First-principles data

According to MPB, on r²SCAN+rVV10 with the gap of HSE06, MgCd₂Se₃ [Imm2] has a smallest centre-to-centre separation of a waveguide pair at λ = 633 nm of 731 nm.